Computed values

Within HSE06-D3//r2SCAN+rVV10, PH3 on hydroxylated MgO(111) with a bridging-OH density of 13.1 per nm² (molecular adsorbate, areal density 1.09 nm⁻²) (remark: not checked against measurements) is found to have an adsorption energy (negative if bound) of -0.29 eV.
Within r2SCAN+rVV10, the band of the symmetric C-H stretch of CH3 bonded to Pt (3 modes per cell) at the reacting site after the step Pt(MeCp)Me3 → C9H15Pt* + H* (Pt(MeCp)Me3 dissociates at a C-H bond of the ring's methyl) on Ru(0001), with a quarter layer of O in hcp hollows (2×2) (1.0 nm² cell) (remark: such values missed their lab check in r2SCAN+rVV10; the product may have lower forms) is found to have a harmonic wavenumber (intensity-weighted mean) of 3017 cm-1, an anharmonic wavenumber (Morse estimate) of 2886 cm-1 and a harmonic wavenumber with D in place of H of 2157 cm-1.
Within r2SCAN ΔSCF on r2SCAN+rVV10 geometries, a Co atom (bonded to 7 C, and to Si of the surface) of intact adsorbed CoCp(CO)2 on bare (0001)-oriented β-Si3N4 surface (areal coverage of 0.67 per square nanometer) (remark: not checked against measurements; the surface is metastable, as it has a lower form; less sure for a transition metal in a compound) is found to have a core-level Co 2p3/2 binding-energy shift (relative to Co bonded to 7 C in gaseous CoCp(CO)2) of -0.52 eV, an initial-state part of the Co 2p3/2 shift (relative to Co bonded to 7 C in gaseous CoCp(CO)2) of 0.90 eV and a final-state (screening) part of the Co 2p3/2 shift (relative to Co bonded to 7 C in gaseous CoCp(CO)2) of -1.42 eV.
Within DD-r2SCAN, a H–Sn defect pair (H_{i}–Sn_{Ga}) in wurtzite GaN (total spin moment of 0 μB in the +2 charge state and 1 μB in the +1 charge state, with a metastable structure in the +2 charge state) (remark: one charge is never the lowest (negative U); the pair isn't bound at some charges; such values missed their lab check) is found to have a relaxation energy (charge +2, from the geometry of charge +1) of 1.46 eV.